DFT results

| crystal | symmetry | theory | remark | result |
|---|---|---|---|---|
| SrPtO3 | Pnma | r²SCAN | - | calculated bandgap energy 0.69 eV |
| Sr4Pt3Zn | Pmm2 | r²SCAN | metallic, and in good metals electrons carry most of the heat | bulk-to-shear modulus ratio 2.10; speed of longitudinal sound waves 3.14 km/s; v_t 1.70 km/s; average sound velocity 1.89 km/s; Debye temperature 187 K; minimum lattice thermal conductivity κ_min 0.40 W/(m·K) |
| Cu2AgAu6 | C2/m | r²SCAN | - | shortest Ag–Au bond length 2.79 Å; shortest Cu–Au bond length 2.79 Å; nearest-neighbour Au–Au distance 2.82 Å |
| LuCuO2 | P63/mmc | r²SCAN | - | electron density-of-states effective mass 0.72 m_0; effective density of states for electrons at T = 300 K 1.5e+19 cm^-3; energy separation between the two lowest conduction bands 1.04 eV; hole effective mass m_p* 3.4 m_0; density of states effective mass of holes 15 m_0; effective density of states for holes at T = 300 K 1.4e+21 cm^-3 |
| Pd2PtGa8 | C2/m | r²SCAN | - | absorptive part of the interband relative permittivity at 3 eV 15; absorptive part of the interband relative permittivity at 5 eV 8.1 |
| RhGe2 | C2/m | r²SCAN | - | DOS at the Fermi level 0.27 per eV per atom |
| BaMnFeAs2 | I-4m2 | r²SCAN | - | E_above_hull 40 meV/atom; cohesive energy 3.93 eV atom⁻¹; density 5.91 g/cc |
| (N2H5)4(P4O12) | P-1 | r2SCAN+rVV10 | - | 3p-projected electron count per P site in the occupied bands 1.2; occupied P 3p band centre relative to the VBM -5.85 eV; 2p-projected electron count per O site in the occupied bands 5.0; occupied O 2p band centre relative to the VBM -3.08 eV; 2p-projected electron count per N site in the occupied bands 3.8; occupied N 2p band centre relative to the VBM -5.42 eV |